According to RPBE ΔSCF on r2SCAN+rVV10 geometries, a surface Ta atom (bonded to 5 N, and to O of the adsorbate; 0.1 Å below the adsorbate-free surface's top heavy atom) beside reacted N2O (split into N2 (on Ta) and O (on Ta)) on bare cubic TaN(100), distorted (coverage 0.65 per nm²) (remark: its lab check passed, but had no case like this; the thin slab distorts; the surface is metastable, as it has a lower form; the slab is probably too thin, so it may be 0.4 eV off; its calibration, in a metal, may not carry over; other products may be lower) has a Ta 4f7/2 core-level binding energy (CLBE, Fermi-level reference, aligned to one measured peak) of 24.42 eV.